Simulation summary

ErB3O6 [P21] | PBE | mass density 5.71 g cm⁻³
Ag3F8 [P-1] | HSE06 | theoretical Eg (direct) 2.13 eV
MgCoSi [P4122] | r2SCAN | highest magnetic moment on any atom 0.98 μB | magnetization 0.27 T | magnitude of the spin polarization at the Fermi level 35 % | min(E_non-FM) − EFM 42 meV per magnetic atom
MgMnTiVO6 [P1] | r2SCAN | mass density 4.42 g cm⁻³ | formation energy ΔEcp relative to the most competing phases 12 meV atom⁻¹ | E_coh 5.94 eV/atom
CaBe2Ge2-type YIr2Si2, compare: structure | LDA against the same structure | LDA energy above the lower-energy polymorph in the trial report 27 meV atom⁻¹
BiAuSe2 [P-3m1] | r²SCAN+rVV10 | mass density 9.56 g cm⁻³ | formation energy ΔEcp relative to the most competing phases 194 meV atom⁻¹ | E_coh 3.04 eV/atom
Ba3Mn2Sb2F4 [I4/mmm] | PBE | mass density 5.44 g cm⁻³ | E_coh 4.46 eV/atom
Mg5Ag [Pmmn] | r2SCAN | atomic volume 20.6 Å³ per atom